First-principles data

orthorhombic CoB(210)/rhombohedral BiI3(01-12) junction | r²SCAN+rVV10 (remark: this method failed a lab check: work of separation) | work of separation W_sep: 0.81 J m⁻²